crystal; symmetry; case; theory; mean distance to the closest neighbouring atom [Å]; Na-site bond length averaged over the 6 nearest neighbours [Å]
Na₄TeO₅; I4; in the Ag₄TeO₅ lattice; r2SCAN; 2.072; 2.507